First-principles data

* Cl₆KMnSb in P312, neutral interstitial potassium (Kᵢ), 27-atom cell, from the pure elements: HSE06 (remark: doubtful: it includes the strain energy of another functional's geometry) ΔEf -0.7 eV
* Al₂GaNiRh₂Ti₃ in Amm2, neutral nickel on the titanium site (NiTi) (site 2 of 2), 27-atom cell, from the pure elements: r2SCAN ΔEf 1.8 eV
* I₃Sc₂ in C2/m: r²SCANh computed max. energy gap near EF 0.951 eV, computed energy gap between occupied and unoccupied states 0.951 eV
* Nb3V3IrAu in R3: PBEsol computed bandgap 0.0 eV
* BiC₂Hf₄Sn in P-6m2, neutral bismuth on the tin site (BiSn), 32-atom cell, from the pure elements: r2SCAN ΔEf 0.7 eV
* Sr-hardystonite (O₇Si₂Sr₂Zn), silicon-site lead (PbSi), 1 in 8: PBEsol computed max. energy gap near EF 2.209 eV, computed energy gap between occupied and unoccupied states 2.209 eV
* Ag₃Al₇, (110)-oriented slab, about 12 Å thick ({551} on the underlying cubic axes), with Sn for the outermost Al: optB88-vdW (remark: doubtful) density of states N(E) averaged over approximately EF ± 0.2 eV 0.334 states/eV per atom
* VPtSe4 in C2/m, sheet, 2 layers: BEEF-vdW magnetic moment 0.2 Bohr magnetons per atom
* ordered Mg₀.₂₅Zn₀.₇₅O in Pmmm: PBEsol bulk modulus B0 181 GPa
* Pt5Pd in P4/mmm, (110) surface, 3.9 Å film: PBEsol+DMFT largest persistent d-electron local moment in the paramagnet 0.078 μ_B, max. instantaneous d moment 0.747 μ_B, m*/m_band 1.022
* YNb2B6, (10-10) film, about 14 Å thick ({11-20} on the underlying hexagonal axes), with Ta for the outermost Nb: HSE06 work function φ 5.3 eV
* AsBaHMg(11-20) surface in P3m1, 9.0 Å film: HSE06 computed lowest direct bandgap 2.592 eV